First-principles data

amorphous InGaZnO4, O atom (bonded to 1 In, 1 Ga and 1 Zn; 3.93 Å from the defect) at an O vacancy holding one H (charge +1; as H on metal; the missing O was bonded to 3 In and 1 Zn; nearest metals Zn at 1.8 Å, In at 2.1 Å, In at 2.4 Å, In at 2.5 Å and Ga at 3.6 Å); LAK on r²SCAN geometries (remark: such values missed their lab check; a learned potential made the glass); ¹⁷O quadrupolar coupling constant C_Q: 3.99 MHz
F + Si system (two neutral atoms in free space), b = 0 trajectory on the lowest electronic state found, as a function of relative translational energy; scalar-relativistic r²SCAN (remark: not checked against measurements); apsis of the collision at 1 eV: 1.182 angstrom; apsis of the collision at 3 eV: 1.147 angstrom; apsis of the collision at 10 eV: 1.063 angstrom; apsis of the collision at 30 eV: 0.935 angstrom; apsis of the collision at 100 eV: 0.749 angstrom; apsis of the collision at 300 eV: 0.522 angstrom
single N atom interacting with a perfect free-standing monolayer of 1H-WS2; r²SCAN+rVV10 (remark: r2SCAN+rVV10 missed the one such barrier measured; bonds of the sheet break open; the atom probably desorbs more easily than it passes; a lower state that displaces an atom of the sheet isn't counted); barrier to pass through the sheet from its deepest site: 1.48 eV
amorphous oxide with a metal composition of In:Ga:Zn = 2:2:1, O atom (bonded to 3 In and 1 Ga at 1.93 to 2.29 Å), sample 1, generated by quenching, no defect introduced; r²SCAN with semicore states (remark: such values missed their lab check; a learned potential made the glass); ¹⁷O quadrupolar coupling constant C_Q: 3.03 MHz
Xe + Lu system (two neutral atoms in free space), for the lowest state found, signed by the polarity of the lutetium end; scalar-relativistic r²SCAN; net electric dipole at a pair distance of 1.5 Å: 0.81 D; net electric dipole at a pair distance of 1.6 Å: 0.58 D; net electric dipole at a pair distance of 1.8 Å: -0.55 D; net electric dipole at a pair distance of 2 Å: -2.06 D; net electric dipole at a pair distance of 2.2 Å: -2.93 D; net electric dipole at a pair distance of 2.4 Å: -3.10 D
gaseous MoCl(CO), name: carbonylchloromolybdenum; binary-encounter-Bethe (BEB) theory on Hartree-Fock orbitals with an ωB97M-V threshold (remark: not checked against measurements; Hartree-Fock's electronic state may differ from DFT's); total ionisation cross section σ_ion for 70 eV electrons: 10.9 Å²; total ionisation cross section σ_ion for 100 eV electrons: 10.7 Å²; total ionisation cross section σ_ion for 200 eV electrons: 8.54 Å²; total ionisation cross section σ_ion for 500 eV electrons: 5.08 Å²; total ionisation cross section σ_ion for 1000 eV electrons: 3.09 Å²
isolated slab with 5 metal-atom layers built from bulk P21/c ZrO2 in the (111) orientation, bare slab subjected to a biaxial strain of -3%; PBEsol in Quantum ESPRESSO on r²SCAN+rVV10 geometries (remark: not checked against measurements); surface formation energy (mean of both faces, relative to the equally strained crystal): 1.20 J/m^2
bare W(110) slab, reaction C6H18NSi2* + H2O → SiMe3(NHSiMe3) + OH* at a full inhibitor layer of hexamethyldisilazane (bound by SiMe3(NHSiMe3) → Si2C6H18N* + ½ H2; 2.0 per nm²), 1.48 nm² surface unit cell, gas-phase pressure of 10 Pa; transition-state theory on optB88-vdW//r²SCAN+rVV10 (remark: r2SCAN+rVV10 missed its lab check on layers' densities and losses; some of the layer's molecules broke further as it was packed); Arrhenius activation energy for product desorption into the gas phase at 250 °C: 1.08 eV; log10[k_des(product) (s⁻¹)] at 250 °C: 8.3
alpha-quartz SiO2, Hf–H complex (Hf_Si–H_i), total magnetic moment 0 μB for q = +1 and 1 μB for q = 0; r2SCAN meta-GGA (remark: one charge is never the lowest (negative U); from an extrapolated curve; such barriers missed their lab check, and real ones can be far lower); height of the crossing point above the initial-state minimum in the configuration coordinate diagram, electron capture at q = +1: 0.04 eV
gas-phase ion-pair formation e⁻ + SiEt2Cl → SiEt2⁺ + Cl⁻ + e⁻; CCSD(T)//ωB97X-D3(BJ) (remark: not checked against measurements); 0 K thermochemical threshold energy: 7.86 eV
Si dangling bond (backed by three N) near the interface of SiO2 on Si3N4, distance from interface 1 into the amorphous Si3N4: 6.8 Å; HSE06 hybrid DFT (remark: one site in one model; a metastable level; a nearby site is lower; a lower state of another sort isn't counted; this method missed its lab check); charge transition level above the a-Si3N4 VBM for 0 → -1, at the fixed geometry of the initial charge state: 4.27 eV; relaxation energy after the vertical transition from charge 0 to -1: 1.01 eV; charge transition level above the a-Si3N4 VBM for -1 → 0, at the fixed geometry of the initial charge state: 2.08 eV; relaxation energy after the vertical transition from charge -1 to 0: 1.17 eV; ΔQ between the relaxed geometries of charge states 0 and -1: 2.2 amu^½ Å
solid Ni(C12H28NP2Se)2 (C12H28NP2Se has SMILES CC(C)P(N=P([Se-])(C(C)C)C(C)C)C(C)C), molecular solid, P21/c, 2 f.u. per primitive cell; rev-vdW-DF2; mean Ni-Se bond length: 2.307 angstrom; mean Ni-P bond length: 2.226 angstrom; nearest H–H distance between neighbouring molecules: 2.12 angstrom; closest intermolecular C···H contact: 2.80 angstrom; nearest C–C distance between neighbouring molecules: 3.38 angstrom